When the (11-20) facet of NbVN2 [P-6m2, no. 187] (5.7 Å thick film) is calculated with PET-MAD-S 1.6 (machine-learned potential), the surface energy is 3.16 J/m².
We ran revPBE on the (11-20) facet of Hf2P2S [P-3m1, no. 164] (5.6 Å thick film) (remark: doubtful: it includes the strain energy of another functional's geometry) and found that its surface energy is 0.50 J/m².
When the (010) facet of ordered Ta0.5Nb0.5As0.5P0.5 [Imm2, no. 44] (5.1 Å thick film) is calculated with rev-vdW-DF2 (remark: doubtful: it includes the strain energy of another functional's geometry), the surface energy is 2.81 J/m².
We ran revPBE on the (100) facet of ordered NiGe0.5Si0.5 [P2_1, no. 4] (14.0 Å thick film) (remark: doubtful: it includes the strain energy of another functional's geometry) and found that its surface energy is 0.55 J/m².
When the (100) facet of double perovskite Sr2MgWO6 [I4/m, no. 87] (5.6 Å thick film) is calculated with GGA-PBE (remark: doubtful: it includes the strain energy of another functional's geometry), the surface energy is 1.08 J/m².
We ran WC on the (110) facet of WGeSi [I4mm, no. 107] (13.9 Å thick film) (remark: doubtful: it includes the strain energy of another functional's geometry) and found that its surface energy is 2.19 J/m².
We ran MACE-MPA-0 (machine-learned potential) on the (010) surface of Ta2O5 [Pmmn] (13.1 Å film) (remark: doubtful) and found that its surface energy is 0.69 J/m².
When the (001) facet of chlorargyrite (AgCl) (8.4 Å thick film) is calculated with GGA-PBEsol (remark: doubtful: it includes the strain energy of another functional's geometry), the surface energy is 0.25 J/m².
We ran MACE-MPA-0 (machine-learned potential) on the (010) facet of W2MoGeSi5 [Cm, no. 8] (9.1 Å thick film) and found that its surface energy is 1.84 J/m².
When the (11-20) facet of MnZnSe2 [P3m1, no. 156] (8.1 Å thick film) is calculated with GGA-PBEsol, the surface energy is 0.39 J/m².
When the (010) surface of TiSi [Cmmm] (6.2 Å film) is calculated with GGA-PBE (remark: doubtful: it includes the strain energy of another functional's geometry), the surface energy is 1.09 J/m².
When the (110) facet of beta-Y2Si2O7 (16.3 Å thick film) is calculated with GGA-PBEsol (remark: doubtful: it includes the strain energy of another functional's geometry), the surface energy is 1.18 J/m².